Computed values

| crystal | system | theory | remark | interplanar spacing of cation planes 1 and 2, indexed from the surface the polarization points toward [Å] |
|---|---|---|---|---|
| free-standing HfO₂ slab (parent phase: polar orthorhombic Pca21, orientation: (001), cation layers: 2) | bulk P ∥ c, clean slab, +/− faces set by P as cut | r²SCAN+rVV10 | not checked against measurements; the film left that phase as it relaxed, and what it became depends on the search | 2.753 |